asymmetric Σ75 (3 -4 0)/(2 -11 10) coincidence site lattice boundary of 52.2° misorientation in CsCl-type IrAl with Al substituted for Ir, antisites at 5.95 at./nm² in the lowest-energy distribution found / PBEsol (remark: not checked against measurements; a lower structure may exist) / segregation energy averaged over the antisite atoms (from a substitutional site in bulk IrAl, negative = favourable) -1.79 eV